Simulation summary

free-standing (-101) slab of monoclinic (P21/c) ZrO<sub>2</sub> with 5 cation layers, adsorbate-free
functional: r2SCAN+rVV10
remark: not checked against measurements
surface stress f along the 5.23 Å cell axis (f > 0 for tension): -3.05 N/m
surface stress in the in-plane direction orthogonal to the 5.23 Å edge of the surface cell (positive values tensile): 1.29 N/m
absolute shear surface stress along the 5.23 Å lattice vector: 0.17 N/m